Calculated properties

r2SCAN+D4 gives Th2CI3 (space group Pbcn) a calculated density of 6.59 g/cm³ and an energy above the convex hull of competing phases of 91 meV/atom.

r2SCANh predicts that BaCa7Nb16O32 (space group Cm) has a theoretical energy gap including spin-orbit interaction of 1.99 eV, a calculated density of 5.63 g/cm³ and an energy above the convex hull of competing phases of 15 meV/atom.